Computed values

monoclinic Co2Na2Si2O7 (C2)
functional: r2SCAN meta-GGA
net magnetization: 0.00 μ_B/atom